Simulation summary

Crystal	Symmetry	System	Functional	Density of states at the Fermi level [states/eV per atom]
NbSSe	P63mc	-	r²SCAN	0.966
tantalum disulfide (TaS₂)	R3̄m, rhombohedral	freestanding sheet, 1 layer	optB88-vdW	0.494